Calculated properties

Compound	Case	Functional	Hf-N WBO (bond to leaving group)	IAO partial charge of the central Hf [e]	IAO atomic charge on the departing N atom [e]	WBI(Hf–F, forming)
first transition state in the aqueous cleavage of the Hf-N bond of HfF3-NHHf(OH)3 (a cluster model of the oxidised surface of a nitride of Hf) by F⁻	3 further explicit waters, etchant at 1 mol/L, a path on which the metal first binds the new group; at this point: Hf-F forms	ωB97M-V/SMD//B3LYP-D4	0.50	1.87	-1.00	0.07